Computed values

Co (space group P63/mmc), P migration by the interstitial mechanism, ferromagnetic, at the highest saddle for diffusion in three dimensions, P next to 9 Co by RPBE -> minimum P-Co distance 1.96 Å, separation of the phosphorus atom from the closest ideal P-neighboring cobalt lattice site 1.45 Å, P jump distance 2.03 Å